Simulation summary

| crystal | system | functional | remark | result |
|---|---|---|---|---|
| atomic Si overlayer on NiSi2(111), Si-terminated surface | supercell area of 1.15 nm² | optB88-vdW//rev-vdW-DF2 | not checked against measurements | average formation energy per adsorbate at a coverage of 0.9 nm⁻², relative to gas-phase SiH4 and H2 -0.09 eV; average formation energy per adsorbate at a coverage of 2.6 nm⁻², relative to gas-phase SiH4 and H2 -0.04 eV; average formation energy per adsorbate at a coverage of 7.8 nm⁻², relative to gas-phase SiH4 and H2 0.02 eV; average formation energy per adsorbate at a coverage of 15.6 nm⁻², relative to gas-phase SiH4 and H2 0.03 eV |
| an adlayer of atomic O on Si-terminated C49-TiSi2(021) (axes a < c < b) | 1.36 nm² cell | rev-vdW-DF2 | not checked against measurements; the surface itself rearranges; lies above a mixture of thinner and denser layers in rev-vdW-DF2; may be far too high, as forms that rebuild the surface were set aside | adsorbate formation energy averaged over the layer, 13.3 nm⁻², with the chemical potential set by O2(g) -3.65 eV |
| CH3O on Ru(10-15) | supercell area of 1.35 nm² | RPBE//rev-vdW-DF2 | - | Ē_f per adsorbate (θ = 10.3 nm⁻², zero of energy: CH4(g), H2O(g), H2(g)) 1.74 eV; Ē_f per adsorbate (θ = 11.1 nm⁻², zero of energy: CH4(g), H2O(g), H2(g)) 1.93 eV |
| adsorption layer of CN on the (10-11) facet of epsilon-phase TaN with nitrogen termination | supercell area of 1.12 nm² | rev-vdW-DF2 | not checked against measurements; the surface itself rearranges; a forced packing, past saturation | Ē_f per adsorbate (θ = 12.5 nm⁻², zero of energy: CH4(g), NH3(g), H2(g)) 2.81 eV |